With r²SCAN, we obtain for 1/2[11̄0](111) slip in cubic ZnSe (space group F4̄3m) (in the shuffle set, with 2×10²⁰ free holes per cm³) (remark: not checked against measurements) a γ_usf with in-plane atomic positions held fixed and relaxation along the plane normal of 857 mJ/m², a normalized displacement at the GSFE curve maximum, with atoms relaxed only normal to the fault plane of 0.5 and a τ_max (relaxed only along the normal) of 7.20 GPa.